Calculated properties

With PET-OMAD-S (machine-learned potential), we obtain for TaSn [P2<sub>1</sub>3] a G<sub>VRH</sub> of 29.11 GPa, a modulus of elasticity (Hill average) of 82.10 GPa, an elastic tensor component C<sub>11</sub> of 250.7 GPa, an elastic tensor component C<sub>12</sub> of 103.0 GPa, an elastic tensor component C<sub>44</sub> of 13.77 GPa and a Poisson's ratio ν<sub>H</sub> in the Hill approximation of 0.410.

Calculations on ZrAu<sub>2</sub>Zn [P4/mmm] with PBEsol yield a ρ<sub>0λ</sub> within the basal plane of 7.131 10⁻¹⁶ Ω m², a c-axis resistivity–mean free path product of 15.02 10⁻¹⁶ Ω m² and a Poisson's ratio ν<sub>H</sub> in the Hill approximation of 0.377.

With optPBE-vdW, we obtain for Sn<sub>2</sub>Zn<sub>2</sub>Se<sub>3</sub>Te [Cm] (remark: doubtful: it includes the strain energy of another functional's geometry) a formation energy from the elements of -0.44 eV/atom.

Calculations on WIr [I4<sub>1</sub>/amd] with PBEsol yield a formation energy from the elements of -0.16 eV/atom.

Calculations on Zn<sub>2</sub>MgAl<sub>2</sub> [I4/mmm] with vdW-DF-cx yield a formation energy from the elements of -0.02 eV/atom.

With PET-OMat-S (machine-learned potential), we obtain for CaGa<sub>3</sub> [Pm-3m] (remark: without LO-TO splitting) a highest optical phonon frequency at Γ of 212 cm⁻¹.

Calculations on TiSnS<sub>3</sub>Se [Pm] (pressurized to 8 GPa) with HSE06+D3(BJ) yield a calculated electronic band gap of 0.00 eV.

With PBEsol, we obtain for Cs<sub>3</sub>RbTe<sub>2</sub> [P-4m2] (biaxial ε<sub>∥</sub> = -0.75%, (001) plane) an atomic volume of 54.6 A^3/atom.

With PET-MAD-S 1.6 (machine-learned potential), we obtain for BaSrTe<sub>2</sub> [P4/mmm] a direction-averaged lattice contribution to the thermal conductivity at 300 K of 5.646 W/(m K), a phonon thermal conductivity κ<sub>ph</sub> in the plane normal to c at 300 K of 5.777 W/(m K), a lattice thermal conductivity in the c direction at 300 K of 5.384 W/(m K) and a direction-averaged lattice contribution to the thermal conductivity at 300 K with every element isotopically pure of 5.749 W/(m K).

Calculations on Sr<sub>2</sub>AuSi [Amm2] with MACE-MPA-0 (machine-learned potential) yield a minimum optical phonon frequency ω<sub>min</sub> at the Γ point (imaginary modes negative) of 57.36 cm⁻¹.

With TASK, we obtain for Li<sub>2</sub>ZnF<sub>4</sub> [I4/mmm] a calculated electronic band gap of 7.15 eV.

Calculations on Pt2CuAl [P4/mmm] with TPSS yield an atomic volume of 13.9 A^3/atom.

Calculations on Ga<sub>3</sub>AlAs<sub>2</sub>Sb<sub>2</sub> [R3m] (under uniaxial strain of -1% in the [1-100] direction) with r2SCAN yield an atomic volume of 25.8 A^3/atom.

With PBEsol, we obtain for RhAg4 [I4/m] an atomic volume of 15.9 A^3/atom.

Calculations on NbNiIrPt [Pmmm] with PBEsol+DMFT yield a largest persistent d-electron local moment in the paramagnet of 0.060 μB, a max. d-shell μ<sub>inst</sub> of 1.704 μB and a quasiparticle mass renormalization of 1.186.

Calculations on cubic BaFeO<sub>3</sub> [Pm-3m] (pressurized to 6 GPa) with PBEsol yield a density of states within about 0.2 eV of the Fermi energy of 0.225 states/eV per atom, a spin polarisation of the electronic states near the Fermi level of -26.04 % and a maximum atom-resolved spin moment of 2.712 μB.